- Zn$_7$TaGe$_8$As$_{12}$P$_4$ (P1): r²SCAN calculated band gap 0.00 eV
- Ga(IO$_3$)$_3$ (gallium iodate) (P6$_3$): HSE06 with spin-orbit coupling where it matters, at 300 K density-of-states mass of the electrons in HSE06 1.38 mₑ
- Bi(N$_3$)$_3$ (bismuth triazide) (R-3): G0W0 from r2SCAN (with r2SCAN's spin-orbit coupling added) calculated least direct gap by G0W0 with spin-orbit coupling 3.67 eV, calculated excess of the least direct gap over the band gap by G0W0 with spin-orbit coupling 0.02 eV
- 1T-TaS2 (P-3m1): rev-vdW-DF2 density 7.08 g/cm³, energy above competing phases 20 meV/atom, states at Fermi level 0.50 per eV per atom [measured: density 7.1 g/cm³ (1s, pycnometry)]
- MgHgSeS (R3m), P on S's site: r2SCAN+rVV10, against HSE06's band edges defect's deepest level, from the nearer band edge 0.08 eV, defect's donor level, below the conduction-band bottom 1.16 eV, dopant acceptor level above the valence-band top 0.08 eV
- Cd$_5$Te$_4$Se (P3m1): the study of doping limits (r2SCAN+rVV10, against HSE06's band edges) n-type doping limit below the conduction-band bottom -0.549 eV, p-type doping limit above the valence-band top -0.41 eV
- TbB (R-3m), (01-18) surface: r2SCAN+D4 surface energy 1.26 J/m2
- ThCu$_2$Rb$_2$S$_4$ (C2/m): r²SCAN volume 24.4 Å³/atom